First-principles data

compound & system & theory & remark & result \\
\hline
α-cristobalite SiO2(101) with 4.9 single silanols per nm² & band of the B-O stretch of O bonded to B and Hf (mixed with the B-O stretch of OH bonded to B and Hf; B-O stretch of O bonded to B and Si; one mode per cell) at the reacting site after the step B-O-H* + HfCl4 → B-O-HfCl3* + HCl (earlier: BCl3 binds at O-H and loses Cl as HCl, then H2O replaces the grafted group's Cl with OH, releasing HCl (twice)), 1.6 nm² cell & GGA-PBEsol & such values missed their lab check in r2SCAN+rVV10; the product may have lower forms & ω_harm 1237 cm⁻¹ \\
ferroelectric orthorhombic HfO₂ & Sr-Ta pair (SrHf–TaHf), charge -2, spin 1/2, about C1 symmetry, nucleus: Hf with 7 O at 2.04 to 2.26 Å, 3.46 Å from the atom with the most spin & HSE06 & the electron may be partly the host's own & Voronoi spin population of the atom 0.005 electrons; atomic d spin population ρ_d (PAW sphere) 0.004 electrons \\